First-principles data

[DFT (PBEsol)] α-cristobalite SiO₂(101) surface with 4.9 single silanol groups per nm², band of the bend of OH bonded to Hf and Si (one mode per cell) at the reacting site after the step Ga-O-H* + HfCl4 → Ga-O-HfCl3* + HCl (earlier: GaMe3 binds at O-H and loses Me as CH4, then H2O replaces the grafted group's Me with OH, releasing CH4 (twice)), 1.6 nm² surface cell (remark: not checked against measurements; another conformer than in r2SCAN+rVV10; the product may have lower forms): absolute IR intensity A per cell (E-field perpendicular to the surface) = 160 km/mol